Computed values

SnSi4C5 (R3m)
functional: PET-OMAD-S+D3(BJ) (machine-learned potential)
remark: without LO-TO splitting
highest-frequency Γ mode without LO–TO splitting: 915 cm⁻¹

Ga<sub>2</sub>PSb (P-4m2), P-4m2 order with 50% unlike pairs
functional: r2SCAN
energy measured from that of the P-4m2 ordering with an unlike-pair fraction of 33%: 4.335 meV/atom